Computed values

Crystal  Symmetry  Theory  Result  measured
B1 Mg1 Na1 O3  C2/c, #15  r2SCAN shifted to the HSE06 gap  long-wavelength refractive index 1.59; optical dielectric constant 2.54; refractive index at 589 nm 1.61; birefringence in the long-wavelength limit 0.050; double refraction for 589 nm light 0.052; νd 72  -
S4 Sc1 Ta1  P2/m, #10  r2SCAN+rVV10 shifted to the HSE06 gap  long-wavelength refractive index 3.29; optical dielectric constant 10.8; refractive index at 589 nm 4.10; birefringence in the long-wavelength limit 0.696; double refraction for 589 nm light 1.167; direct optical absorption onset E_onset at 1 μm⁻¹ 0.85 eV  -
UOSeI  R3m  r2SCAN+rVV10 shifted to the HSE06 gap  long-wavelength refractive index 3.26; optical dielectric constant 10.7; refractive index at 589 nm 3.37; birefringence in the long-wavelength limit 0.271; double refraction for 589 nm light 0.316; direct optical absorption onset E_onset at 1 μm⁻¹ 1.21 eV  -
Ba5 Cu2 S6  Pbam, #55  r2SCAN+rVV10 shifted to the HSE06 gap  long-wavelength refractive index 2.24; optical dielectric constant 5.01; refractive index at 589 nm 2.39; birefringence in the long-wavelength limit 0.064; double refraction for 589 nm light 0.079; direct optical absorption onset E_onset at 1 μm⁻¹ 2.36 eV  -
K2 S4 Te1  C2/m, #12  r2SCAN+rVV10 shifted to the HSE06 gap  long-wavelength refractive index 2.54; optical dielectric constant 6.44; refractive index at 589 nm 2.93; birefringence in the long-wavelength limit 0.631; double refraction for 589 nm light 0.951; direct optical absorption onset E_onset at 1 μm⁻¹ 2.45 eV  -
Ag1 Al2 Cl8 K1  R-3, #148  r2SCAN+rVV10 shifted to the HSE06 gap  long-wavelength refractive index 1.69; optical dielectric constant 2.86; refractive index at 589 nm 1.71; birefringence in the long-wavelength limit 0.006; double refraction for 589 nm light 0.006; νd 49  -
Mg5O(OH)8  P-3m1  r2SCAN+rVV10 shifted to the HSE06 gap  long-wavelength refractive index 1.58; optical dielectric constant 2.48; refractive index at 589 nm 1.59; birefringence in the long-wavelength limit 0.035; double refraction for 589 nm light 0.033; νd 69  -
As2 S1 Se2  P-1, #2  r2SCAN+rVV10 shifted to the HSE06 gap  long-wavelength refractive index 2.91; optical dielectric constant 8.44; refractive index at 589 nm 3.10; birefringence in the long-wavelength limit 0.526; double refraction for 589 nm light 0.601; direct optical absorption onset E_onset at 1 μm⁻¹ 1.28 eV  As2 S1 Se2 (amorphous): refractive index = 2.7 (at 1550 nm)
RbK2CdH5  I4/mcm  r2SCAN shifted to the HSE06 gap  long-wavelength refractive index 1.70; optical dielectric constant 2.89; refractive index at 589 nm 1.74; birefringence in the long-wavelength limit 0.025; double refraction for 589 nm light 0.028; νd 22  -
Pb2MgTeO6  Fm-3m  r2SCAN shifted to the HSE06 gap  long-wavelength refractive index 2.22; optical dielectric constant 4.91; refractive index at 589 nm 2.28; νd 26; direct optical absorption onset E_onset at 1 μm⁻¹ 4.38 eV; theoretical offset of the absorption onset above the band gap 0.24 eV  -
Ag1 Br5 Pb2  C2/c, #15  r2SCAN+rVV10 shifted to the HSE06 gap  long-wavelength refractive index 2.32; optical dielectric constant 5.39; refractive index at 589 nm 2.44; birefringence in the long-wavelength limit 0.069; double refraction for 589 nm light 0.087; νd 14  -
As2 O8 Sr1 V1  C2/m, #12  r2SCAN+U shifted to the HSE06 gap  long-wavelength refractive index 1.88; optical dielectric constant 3.52; refractive index at 589 nm 1.92; birefringence in the long-wavelength limit 0.091; double refraction for 589 nm light 0.108; νd 23  -
Ag1 Mo1 O6 Ti1  P1, #1  r2SCAN shifted to the HSE06 gap  long-wavelength refractive index 2.81; optical dielectric constant 7.91; birefringence in the long-wavelength limit 0.776; double refraction for 589 nm light 0.548; direct optical absorption onset E_onset at 1 μm⁻¹ 1.88 eV; theoretical offset of the absorption onset above the band gap 0.11 eV  -
Sr2TaN3  Cmcm  r2SCAN shifted to the HSE06 gap  long-wavelength refractive index 2.46; optical dielectric constant 6.05; refractive index at 589 nm 2.66; birefringence in the long-wavelength limit 0.130; double refraction for 589 nm light 0.295; direct optical absorption onset E_onset at 1 μm⁻¹ 1.98 eV  -
C13H15IO4  P1, #1  r2SCAN+rVV10 shifted to the HSE06 gap  long-wavelength refractive index 1.73; optical dielectric constant 2.99; refractive index at 589 nm 1.76; birefringence in the long-wavelength limit 0.121; double refraction for 589 nm light 0.134; νd 34  -
Cs4 F3 O2  C2/c, #15  r2SCAN+rVV10 shifted to the HSE06 gap  long-wavelength refractive index 1.56; optical dielectric constant 2.42; refractive index at 589 nm 1.58; birefringence in the long-wavelength limit 0.053; double refraction for 589 nm light 0.047; direct optical absorption onset E_onset at 1 μm⁻¹ 2.65 eV  -
silicon dicarbodiimide  Pn-3m, #224  r2SCAN shifted to the HSE06 gap  long-wavelength refractive index 1.61; optical dielectric constant 2.58; refractive index at 589 nm 1.64; νd 24; direct optical absorption onset E_onset at 1 μm⁻¹ 5.62 eV; theoretical offset of the absorption onset above the band gap 0.06 eV  -
K2NaPuF8  I4/mmm  r2SCAN shifted to the HSE06 gap  long-wavelength refractive index 1.54; optical dielectric constant 2.38; refractive index at 589 nm 1.57; birefringence in the long-wavelength limit 0.002; double refraction for 589 nm light 0.002; νd 33  -
α-Mn2V2O7  P-1  r2SCAN+U shifted to the HSE06 gap  long-wavelength refractive index 2.27; optical dielectric constant 5.15; refractive index at 589 nm 2.58; birefringence in the long-wavelength limit 0.190; double refraction for 589 nm light 0.349; direct optical absorption onset E_onset at 1 μm⁻¹ 2.23 eV  -
Y7ScO12  C2/c  r2SCAN shifted to the HSE06 gap  long-wavelength refractive index 1.90; optical dielectric constant 3.62; refractive index at 589 nm 1.93; birefringence in the long-wavelength limit 0.002; double refraction for 589 nm light 0.003; νd 43  -
Tl2CuNiCl6  I4/mmm  r2SCAN+U shifted to the HSE06 gap  long-wavelength refractive index 2.24; optical dielectric constant 5.02; refractive index at 589 nm 3.07; birefringence in the long-wavelength limit 0.236; double refraction for 589 nm light 1.047; direct optical absorption onset E_onset at 1 μm⁻¹ 2.05 eV  -
Sr(BF4)Br  Pmn21  r2SCAN shifted to the HSE06 gap  long-wavelength refractive index 1.60; optical dielectric constant 2.56; refractive index at 589 nm 1.62; birefringence in the long-wavelength limit 0.026; double refraction for 589 nm light 0.029; νd 52  -
Ba1 Cu1 La1 O3  Cmcm, #63  r2SCAN shifted to the HSE06 gap  long-wavelength refractive index 1.99; optical dielectric constant 3.97; refractive index at 589 nm 2.05; birefringence in the long-wavelength limit 0.076; double refraction for 589 nm light 0.094; νd 24  -
La2(SeO3)3  Pnma  r2SCAN shifted to the HSE06 gap  long-wavelength refractive index 1.90; optical dielectric constant 3.61; refractive index at 589 nm 1.93; birefringence in the long-wavelength limit 0.068; double refraction for 589 nm light 0.072; νd 38  -